formula, symmetry, case, theory, density of states within about 0.4 eV of the Fermi energy [states/eV per atom]
ordered Ba0.5Sr0.5Au5, P6/mmm, "uniaxial [0001] strain of +1.6%, laterally clamped", DFT (PBEsol), 0.357